DFT results

Crystal & Case & Functional & Remark & Surface preparation energy (distortion to the adsorption geometry) [eV] & Adsorbate deformation energy [eV] & Adsorbate-surface interaction energy relative to the deformed fragments [eV] & non-local dispersion part of the adsorption energy [eV] \\
\hline
GaMe3 adsorbed on fluorinated monoclinic HfO2(001), with 7.6 bridging F per nm² & non-dissociative adsorption, θ = 0.95 nm⁻² & r2SCAN+rVV10 & one of several forms of this termination; the surface is metastable, as it has a lower form & 0.47 & 0.80 & -2.41 & -0.43 \\